DFT-HSE06 predicts that FeSi-type osmium monosilicide [P2_13] has a calculated least direct gap of 1.19 eV. In experiments on it, the band gap is 0.34 eV (cubic).
Boltzmann equation in r2SCAN gives TiSi2O6 [C2/c] a share of the lattice thermal conductivity that is tunnelling between modes at 300 K by the Boltzmann equation in r2SCAN of 4.52 %, a mean width of the phonons, as a share of their frequency, at 300 K by the Boltzmann equation in r2SCAN of 1.21 % and a mean lattice thermal conductivity in r2SCAN at 300 K of 10.2 W/(m K).